crystal  system  functional  remark  result
free-standing rs-MgO(100) (bulk space group Fm-3m, thickness of 7 cation layers)  3×3 cell, bare, 1 Be_Mg per 79 Å² cell, dopants in the middle layers  PBEsol on r2SCAN+rVV10 geometries  not checked against measurements  solution energy (taking up wurtzite BeO and giving off rock-salt MgO) 1.647 eV per Be; magnitude of the change on doping in the vacuum-level step 0.30 eV
free-standing (101) slab of tetragonal (P42/nmc) Hf₀.₅Zr₀.₅O₂ with 6 cation layers  indexed on a 3.6 × 3.6 × 5.2 Å cell, Hf and Zr in alternate planes, bare, 1 Be for Hf and 1 O vacancy per 45 Å² cell, dopants in the second cation layer  PBEsol on r2SCAN+rVV10 geometries  not checked against measurements; the doped film is only metastable  solution energy (taking up wurtzite BeO and giving off monoclinic HfO2) 1.333 eV per Be; change on doping in the vacuum-level step (face near the dopants minus far face) -0.82 eV